First-principles data

crystal & space group & system & theory & remark & isotropic ²⁰⁹Bi hyperfine coupling a [MHz] & b for ²⁰⁹Bi (A∥ = a + 2b) [MHz] \\
\hline
cubic Y$_2$O$_3$ & Ia$\bar{3}$ & bismuth atom occupying an yttrium lattice site, charge +1, spin 1/2, on the Y site with 6 O at a mean 2.28 Å, about S6 symmetry, nucleus: Bi with 6 O at 2.25 to 2.26 Å, part of the defect and with the most spin & DD-PBE0 on HSE06 geometries & this charge is never the stable one; the isotropic part lacks core polarization & 27027 & 3.03 \\
diamond cubic Si & Fd$\bar{3}$m & bismuth substitutional complexed with a monovacancy, charge +1, spin 1, about Cs symmetry, nucleus: Bi with 3 Si at 2.74 to 2.77 Å, part of the defect, 3.31 Å from the atom with the most spin & HSE06 & the ground state is unsure; the isotropic part lacks core polarization & 3114 & 27.3 \\